Crystal  Case  Functional  Remark  Core-level C 1s binding-energy shift (relative to C bonded to H, 2 C and Hf in gaseous Hf(MeCp)2Me(OMe), a mean over 4 such atoms) [eV]
α-cristobalite SiO2(101) with 4.9 single silanols per nm²  C atom (in C8H13HfO; bonded to H, 2 C and Hf; one of 4 alike) of the adsorbed product of the step O-H* + Hf(MeCp)2Me(OMe) → O-Hf(MeCp)Me(OMe)* + MeCpH, coverage 0.61 per nm²  HSE06 ΔSCF on r2SCAN+rVV10 geometries  not checked against measurements; the product may have lower forms  0.32